HISS gives nitrogen incorporated on the oxygen sublattice (NO) in monoclinic hafnium oxide (P21/c) (O site with 4 Hf ligands, mean bond length 2.20 Å, net spin moment 1 μB when the charge is 0 and 0 μB when it is -1, metastable geometry at charge 0) (remark: one charge is never the lowest (negative U)) a ΔQ (0/-1) of 3.25 amu^½ Å and a largest shift in atomic position between the relaxed 0 and -1 charge states of 0.18 angstrom.
r2SCAN predicts that P on N's site in beta-Si3N4 (P63/m) (on the N site with 3 Si neighbours at a mean 1.74 Å, net spin 1 μB at charge -1 and 0 μB at charge -2, in a metastable form at charge -2) (remark: one charge is never the lowest (negative U)) has a ΔQ (-1/-2) of 2.64 amu^½ Å and a largest shift in atomic position between the relaxed -1 and -2 charge states of 0.27 angstrom.